gaseous Mn(C5Me5)2 | PBE0-D3(BJ) | energy of the sextet relative to the doublet 18.2 kJ/mol
amorphous InGaZnO4 of low density (5.53 g/cm³), O atom (bonded to 1 In and 2 Ga; 2.76 Å from the defect) (the higher in coupling of 2 such) at an O vacancy holding one H (charge +1; as H on metal; the missing O was bonded to 2 In, 1 Ga and 1 Zn; nearest metals Ga at 1.7 Å, Zn at 2.0 Å, In at 2.6 Å, In at 2.9 Å and Ga at 3.2 Å) | DFT (r2SCAN) (remark: such values missed their lab check; a learned potential made the glass) | C_Q(¹⁷O) 6.12 MHz | quadrupolar asymmetry parameter η_Q 0.41
clean (110)-oriented RuAl surface, surface Ru atom (bonded to H, 6 Al and 4 Ru; level with the adsorbate-free surface's top heavy atom; one of 2 alike) beside reacted GeH4 (split into GeH2 (on Ru) and 2 × H (on Ru)), adsorbed at a surface density of 1.00 × 10¹⁴ per cm² | r²SCAN on r²SCAN+rVV10 geometries (remark: other products may be lower) | Bader effective charge of ruthenium in the ground state -1.64 e | Bader charge on Ru in the core-hole state, including the charge of the hole -1.50 e
an isolated pair of neutral Si and Pt atoms, lowest electronic state found, relative to the separate atoms | scalar-relativistic PBE0 (remark: not checked against measurements; lacks spin-orbit coupling, which matters here) | E_int at R = 1.5 Å 5.916 eV | E_int at R = 1.6 Å 1.052 eV | E_int at R = 1.8 Å -3.750 eV | E_int at R = 2 Å -5.089 eV
gaseous BS⁺, triplet, cation of: boron monosulfide | ωB97M-V//ωB97X-D3(BJ) (remark: the singlet is spin-contaminated, so the true gap is probably about twice this) | singlet–triplet electronic energy gap (E_S − E_T) 0.13 eV
alpha-quartz silica (space group P3_221), O vacancy neighboring H at an interstitial site, charge +1, C1 symmetry, local vibrational mode: the 2nd highest of 2 found about its light atoms, a bend or wag of H across its bond to Si, in a phonon gap | DFT (r2SCAN) (remark: further local modes may be missing; may lie within the host's longitudinal optical band) | fraction of the mode's kinetic energy localized on the defect's H atom 0.64 | kinetic energy fraction of the mode localized on a Si neighbor at 1.47 Å from the defect H 0.21 | vibration angle of the defect's H atom with respect to the c-axis 33 deg
indium zinc oxide (amorphous, 1 In per 1 Zn), In atom (bonded to 6 O at 2.14 to 2.28 Å), quenched structure 4, no defects | DFT (r2SCAN) (remark: such values missed their lab check, which had only other elements; a learned potential made the glass) | ¹¹⁵In NMR quadrupolar coupling parameter C_Q 128 MHz | quadrupolar asymmetry parameter η_Q 0.52
Mo(110) with 8.0 F per nm² on its terrace, etch step *MoF3 + *F → MoF4(g) (the Mo is an adatom, and takes F from the terrace), 1.12 nm² cell | rev-vdW-DF2//r²SCAN+rVV10 (remark: not checked against measurements) | ΔE_rxn (to adsorbed products) -0.27 eV
BaMg2Sn2 (space group P4/nmm), structure optimized with r2SCAN | HSE06 + Boltzmann transport with a constant mean free path (remark: the same calculation in r2SCAN missed its lab check; may not be converged; so anisotropic that a polycrystal's value can lie far from the mean) | apparent carrier concentration from the magnitude of the mean Hall coefficient at 295 K 1.21 ×10²² cm⁻³ | μ_H(295 K) per nm of mean free path 1.03 cm²/Vs
CH3NCH adsorbed on Al-terminated θ-CuAl2(001) | rev-vdW-DF2 (remark: this method missed its lab check) | formation energy relative to CH4(g), NH3(g) and H2(g) 1.55 eV
beta-gallium oxide (space group C2/m), W substituting for Ga, 4i site, CN = 6 (O), d_avg = 2.00 Å, each μ equal to that of the pure element | hybrid DFT (HSE06) (remark: a hybrid suits this metal reservoir poorly; not checked against measurements) | energy of defect formation with the Fermi level at the gap centre -0.22 eV | preferred defect charge q with the electron chemical potential at mid-gap 2 e | energy of formation for net charge +3 with the electron chemical potential at the VBM -6.33 eV | energy of formation for net charge +2 with the electron chemical potential at the VBM -4.45 eV | energy of formation for net charge +1 with the electron chemical potential at the VBM -1.47 eV | energy of formation for net charge 0 with the electron chemical potential at the VBM 2.57 eV
gas-phase negative ion formation via e⁻ + AsOF → AsO⁻ + F | PBE0-D3(BJ)//ωB97X-D3(BJ) (remark: not checked against measurements) | thermochemical reaction threshold ΔE(0 K) 3.32 eV
bare Cu(111) surface, HfCl4 adsorbed on a full inhibitor layer of diethyl sulfide (bound by Et2S → C4H9S* + ½ H2; 2.7 per nm²), at a gas pressure of 10 Pa, in a 1.48 nm² simulation cell | transition-state theory on rev-vdW-DF2//r²SCAN+rVV10 (remark: not checked against measurements; the inhibitors move aside, over an unknown barrier; with estimated vibrations) | log10 θ_eq of the intact molecule at 250 °C, neglecting reactions -6.6
gas-phase dissociative electron attachment e⁻ + GeHMeCl2 → GeMeCl2⁻ + H | r²SCAN-D4//ωB97X-D3(BJ) (remark: not checked against measurements) | thermochemical reaction threshold ΔE(0 K) 0.51 eV
adsorbed BCl3 on the clean p(2×2)-reconstructed Si0.5Ge0.5(100) surface with buckled dimers, molecularly adsorbed at 0.82 per nm² | HSE06-D3//r²SCAN+rVV10 (remark: the same calculation in r2SCAN+rVV10 missed its lab check; one random arrangement of the alloy; at best metastable, as a reacted form is lower in r2SCAN+rVV10) | electronic adsorption energy ΔE_ads, exothermic negative -0.57 eV
RuO4 adsorbed on CH3-terminated Si(111), with one CH3 on each top Si atom, molecularly adsorbed at 0.87 per nm² | r²SCAN+rVV10 (remark: the gap nearly closes, so it's sensitive to the cell and method; at best metastable, as a reacted form is lower in r2SCAN+rVV10) | minimum non-bonding separation of adsorbate Ru from surface H 3.29 Å | largest Δr(Ru–O) upon adsorption 0.019 Å